Computed values

[PBEsol] wolframite-type InTaO4: electron band mass = 1.02 m0
[r2SCAN] kesterite-type Cu2ZnGeS4, uniaxially strained by -3% along [110], zero transverse strain: mean nearest-neighbour (NN) spacing = 2.251 Å, shortest bond length from Cu to its first coordination sphere = 2.257 Å, largest Cu–ligand distance in the first coordination shell = 2.282 Å
[PBEsol] Ga4B3As7 (space group R3m): atomic volume = 18.7 A^3/atom
[PBEsol] Pt2NiAgGa4 (space group Pm): frequency of the lowest Γ-point optical mode (negative values denote imaginary frequencies) = 67.29 cm^-1
[BLYP] RuPtCu2Al2 (space group Fmm2, orthorhombic) (remark: doubtful: it includes the strain energy of another functional's geometry): ΔHf = -0.12 eV atom⁻¹
[PET-OMat-S (machine-learned potential)] Cs2NiIClBr2 (space group Pm, monoclinic): ΔHf = -1.30 eV atom⁻¹
[PBEsol] B4SbAsP2 (space group Pm), +4.5% shear strain between [010] and [001]: strain energy = 8.677 meV atom⁻¹, shearing stress (τ) = 4.591 GPa
[rVV10] SiCl4 (space group I-43m, cubic): harmonic mean of the directional hole effective masses = 1.969 m0
[r2SCAN] TiNi2Al5 (space group P2/m): atomic volume = 14.0 A^3/atom
[LDA] CsAlAsH (space group P3m1, trigonal): harmonic mean of the directional hole effective masses = 1.273 m0
[PET-OMat-S (machine-learned potential)] ZrB (space group Pnma, orthorhombic): GH = 128.5 GPa, E_Hill = 305.0 GPa, ν (Hill average) = 0.187, longitudinal acoustic velocity (polycrystalline average) = 7.310 km/s, vt (polycrystal) = 4.537 km/s, θD^el = 624.3 K
[HSE06+D3(BJ)] C6N4 (space group P21/c, monoclinic), (010) in-plane biaxial strain of +1.6%: computed bandgap energy = 3.03 eV
[N12] NbSn3S2Se6 (space group P3m1, trigonal): DOS within ~0.4 eV of EF = 0.245 states/eV per atom
[r2SCAN+D3(BJ)] SnBiTe3 (space group P-31m): atomic volume = 36.2 A^3/atom
[r2SCAN] Cr3Sn (space group Pm-3n, cubic), at the lattice parameters of Cr3Al: bulk modulus K = 374 GPa
[BEEF-vdW] In2Se (space group Pnnm), at 4 GPa: DOS within ~0.4 eV of EF = 0.293 states/eV per atom